Calculated properties

Compound	Space group	Case	Functional	Density of states within about 0.2 eV of the Fermi level [states/eV per atom]
PtSeTe	P3m1	(11-20) surface, 7.8 Å film	DFT-PBEsol	0.687